[DFT (r2SCAN)] CoPt8 in I4/mmm, (100) surface, 4.1 Å film (remark: doubtful): spin polarisation near the Fermi level = -45.94 %
[TASK] RhPtNi2 in I-4m2, (100) surface, 3.6 Å film (remark: doubtful): spin polarisation near the Fermi level = -65.48 %
[mBEEF] Ho2Fe6BC3 in P-6m2: spin polarisation near the Fermi level = -64.62 %, maximum spin magnetic moment on a single atom = 3.575 Bohr magnetons
[DFT (PBEsol)] MnRhPt6 in I4/mmm, Rh-site Ag (AgRh), 1 in every 4 substituted (remark: doubtful: the smearing may have much effect on the result): spin polarisation near the Fermi level = -0.49 %, net spin magnetisation per cell = 1.045 Bohr magnetons
[optB86b-vdW] Mn2Ga2Se5 in P-3m1, nanosheet, 2 monolayers (remark: not the ground state; doubtful): spin polarisation near the Fermi level = 4.27 %
[DFT (r2SCAN)] CsCl-type VRu, vanadium-site Lu (Lu_V), with 12.5% lutetium (remark: doubtful): spin polarisation near the Fermi level = 57.81 %, net spin magnetisation per cell = 5.573 Bohr magnetons, maximum spin magnetic moment on a single atom = 1.317 Bohr magnetons
[mBEEF] cubic BaNbO3, Nb-site Mo (MoNb), 1 in every 8 substituted (remark: doubtful): spin polarisation near the Fermi level = -30.78 %, net spin magnetisation per cell = 0.421 Bohr magnetons
[HSE03] FePt5 in P-62m, (10-10) face, 4.1 Å slab (remark: doubtful): spin polarisation near the Fermi level = -36.46 %
[DFT (r2SCAN)] Mn2ZnGa in Fm-3m, (110) face, 8.3 Å slab (remark: doubtful): spin polarisation near the Fermi level = -30.64 %
[hybrid DFT (HSE06)] Fe7Ir in I4/mmm, (100) face, 8.0 Å slab (remark: doubtful): spin polarisation near the Fermi level = -34.94 %
[DFT (PBEsol)] NiAg2Al5 in R3m, (11-20) face, 4.3 Å slab: spin polarisation near the Fermi level = -11.30 %, maximum spin magnetic moment on a single atom = 0.377 Bohr magnetons
[AM05] FeCoAs4 in P2/m: spin polarisation near the Fermi level = 11.19 %, maximum spin magnetic moment on a single atom = 0.240 Bohr magnetons
[vdW-DF2] Y3Fe2B2N3 in I4/mmm, (100) face, 3.4 Å slab (remark: doubtful): spin polarisation near the Fermi level = -19.78 %
[DFT (r2SCAN)] PuGe3 in Pm-3m, (111) face, 4.8 Å slab (remark: not the ground state): spin polarisation near the Fermi level = 49.11 %, maximum spin magnetic moment on a single atom = 5.252 Bohr magnetons
[DFT (r2SCAN)] TiNbZn4 in F-43m, Zn-site Cu (CuZn), 1 in every 16 substituted: spin polarisation near the Fermi level = -26.25 %, net spin magnetisation per cell = 6.921 Bohr magnetons, maximum spin magnetic moment on a single atom = 1.086 Bohr magnetons
[hybrid DFT (HSE06)] Sr3MnFeO7 in I4mm (remark: doubtful): spin polarisation near the Fermi level = 99.92 %
[DFT (r2SCAN)] TiBiAl2O6 in R3: spin polarisation near the Fermi level = 99.92 %, maximum spin magnetic moment on a single atom = 0.789 Bohr magnetons
[r2SCAN+rVV10] MnPt2Zn8 in Immm, (001) face, 10.5 Å slab (remark: not the ground state; doubtful): spin polarisation near the Fermi level = -26.67 %
[DFT (PBEsol)] Ba6Os2N6O in R-3, neutral interstitial Li (Li_i), supercell of 30 atoms: spin polarisation near the Fermi level = 4.97 %, maximum spin magnetic moment on a single atom = 0.027 Bohr magnetons
[hybrid DFT (HSE06)] CrNi5Zn4 in P4/mmm, (110) surface, 5.5 Å film: spin polarisation near the Fermi level = 8.80 %, maximum spin magnetic moment on a single atom = 3.779 Bohr magnetons
[DFT (r2SCAN)] Zr2Co12P7 in P-6, P-site Se (SeP) (site 1 of 3), 1 in every 14 substituted (remark: doubtful: the average over energy may be far from the value at the Fermi level itself, and can even change the other way): spin polarisation near the Fermi level = 24.64 %
[DFT (r2SCAN)] VW3Cr4 in P4/mmm, vanadium-site Fe (Fe_V), 1 in every 4 substituted (remark: doubtful): spin polarisation near the Fermi level = -7.36 %, net spin magnetisation per cell = 5.148 Bohr magnetons, maximum spin magnetic moment on a single atom = 1.363 Bohr magnetons
[DFT (r2SCAN)] ScHfRuCo in F-43m, Co-site Rh (RhCo), 1 in every 8 substituted: spin polarisation near the Fermi level = 21.74 %, maximum spin magnetic moment on a single atom = 1.114 Bohr magnetons
[hybrid DFT (HSE06)] Heusler NbCo2Al in Fm-3m, neutral Nb-on-Co antisite (NbCo), supercell of 32 atoms (remark: doubtful): spin polarisation near the Fermi level = 37.09 %
[DFT (r2SCAN)] Mn2Pt5Zn in Pbam, (100) face, 5.4 Å slab: spin polarisation near the Fermi level = 7.76 %, maximum spin magnetic moment on a single atom = 4.311 Bohr magnetons
[DFT (r2SCAN)] CaMnSb2 in P4/nmm, neutral Mn-on-Sb antisite (MnSb) (4-fold site), supercell of 32 atoms (remark: not the ground state): spin polarisation near the Fermi level = -8.10 %, maximum spin magnetic moment on a single atom = 4.420 Bohr magnetons
[DFT (r2SCAN)] CaCoTeO6 in P312, neutral O vacancy (VO), supercell of 27 atoms: spin polarisation near the Fermi level = -67.73 %, net spin magnetisation per cell = 3 Bohr magnetons
[hybrid DFT (HSE06)] CrNi5 in P4/mmm, (101) face, 9.5 Å slab (remark: doubtful): spin polarisation near the Fermi level = -11.04 %
[hybrid DFT (HSE06)] MgY2MnB in P4/mmm: spin polarisation near the Fermi level = 11.18 %, GH = 51.44 GPa, aggregate Young's modulus Y (VRH) = 120.9 GPa, elastic modulus C11 = 157.4 GPa, elastic modulus C12 = 10.31 GPa, elastic modulus C13 = 20.37 GPa
[DFT (r2SCAN)] Ba3Fe2InO9 in P-3m1, Fe-site Al (AlFe), 1 in every 4 substituted (remark: doubtful): spin polarisation near the Fermi level = -21.19 %
[v2-sregTM] RhNi3 in P63/mmc, (0001) face, 8.2 Å slab: spin polarisation near the Fermi level = -67.57 %, maximum spin magnetic moment on a single atom = 0.930 Bohr magnetons
[rMS-RPBEl] TiTaMnIr in F-43m, (110) face, 6.5 Å slab (remark: doubtful): spin polarisation near the Fermi level = -44.40 %, maximum spin magnetic moment on a single atom = 2.120 Bohr magnetons